Calculated properties

| Compound | Case | Theory | Remark | Defect-induced shift in the Ga 2p binding energy of the same atom [eV] |
|---|---|---|---|---|
| SiO2/GaN(1-100) | Ga atom (bonded to 3 N at 1.97 to 2.07 Å and 1 Ga at 2.65 Å; 1.9 Å from the defect's centre; 4.5 Å into the GaN from the interface) (the lower in binding energy of 2 such) at an N vacancy (charge -1; 3.4 Å into the GaN from the interface) in a stack | r2SCAN ΔSCF on HSE06 geometries | atoms' shifts narrowly missed their lab check; one small model of the interface | -0.95 |